Calculated properties

bare W(100), one impact of a neutral 15 eV He atom, incident along the normal, on a line that passes 1.45 Å from W at the top and 1.35 Å from W 1.5 Å below the top, slab at 0 K by PBEsol on r²SCAN geometries (remark: not checked against measurements; one trajectory, not a mean) -> lasting energy change (of the relaxed slab holding the He and whatever left it, at rest, over the untouched slab and the free projectile) 5.78 eV
gas-phase dissociative electron attachment e⁻ + SiMe2(NHtBu) → SiMe(NHtBu) + CH3⁻ by r²SCAN-D4//ωB97X-D3(BJ) (remark: not checked against measurements) -> 0 K thermochemical limit for the reaction 2.22 eV
gaseous Ta(SiCl3)Cl4, name: tetrachloro(trichlorosilyl)tantalum by ωB97M-V//ωB97X-D3(BJ) -> Cl 3p component of the MO emptied upon vertical ionization 51 %, Ta 5d component of the MO emptied upon vertical ionization 19 %, Si 3p component of the MO emptied upon vertical ionization 15 %, Si 3s component of the MO emptied upon vertical ionization 9 %, fraction of the vertically ionized orbital outside the occupied free-atom shells 5 %, r_rms of the orbital vacated on vertical ionisation 2.2 angstrom
amorphous InZnO_x (In/Zn = 1/5), Zn atom (bonded to 4 O; to 5 O without the defect; 3.94 Å from the defect) at an O vacancy (charge 0; the missing O was bonded to 1 In and 4 Zn; nearest metals Zn at 1.7 Å, Zn at 1.7 Å, In at 2.3 Å, Zn at 2.3 Å and Zn at 2.4 Å) by LAK on r²SCAN geometries (remark: such values missed their lab check; a learned potential made the glass; it may ionize in a larger cell) -> ⁶⁷Zn quadrupole coupling constant (C_Q) -12.5 MHz
benzotriazole adsorbed on bare Ge(100), with buckled dimers (p(2×2)), intact molecule, surface coverage 0.78 nm^-2 by r²SCAN+rVV10 -> d_min(N_ads-Ge_surf) 2.04 angstrom, largest Δr(N–N) upon adsorption -0.036 angstrom, largest N-H bond length change, adsorbed minus free molecule 0.023 angstrom
a-InGaZnO (In:Ga:Zn = 2:3:1), O atom (neighbours Ga at 1.86 Å (which has 4 O), In at 2.13 Å (6 O), In at 2.18 Å (5 O); 3.17 Å from the defect) at an O vacancy (charge +1; the missing O was bonded to 1 In, 2 Ga and 1 Zn; nearest metals Ga at 1.8 Å, Ga at 2.3 Å, In at 2.3 Å, Zn at 2.8 Å and Ga at 3.4 Å) by r2SCAN (remark: not checked against measurements; a learned potential made the glass; this form is never the stable one in HSE06) -> ¹⁷O Fermi contact term -25.8 MHz, ¹⁷O hyperfine tensor eigenvalue closest to zero -16.1 MHz, principal ¹⁷O HFCC (middle in magnitude) -16.1 MHz, ¹⁷O hyperfine coupling Azz (largest-magnitude principal value) -45.4 MHz
a-InGaZnO (In:Ga:Zn = 1:3:6), O atom (bonded to 1 In and 2 Zn; 3.36 Å from the defect) at interstitial H (charge -1; as a hydroxyl; nearest metals Zn at 2.4 Å, Zn at 2.7 Å, In at 2.7 Å, In at 2.7 Å and In at 2.8 Å) by HSE06 on r²SCAN geometries (remark: such values missed their lab check; a learned potential made the glass; metals trap two of the electrons, and in HSE06 such forms are almost never as stable as charge +1; includes a lasting rearrangement of the glass) -> oxygen-17 quadrupolar coupling C_Q 5.50 MHz
dipolar dissociation (DD) channel e⁻ + WO2(NH2)2 → O⁻ + [WO(NH2)2]⁺ + e⁻ (gas phase) by r²SCAN-D4//ωB97X-D3(BJ) (remark: not checked against measurements) -> 0 K thermochemical limit for the reaction 12.87 eV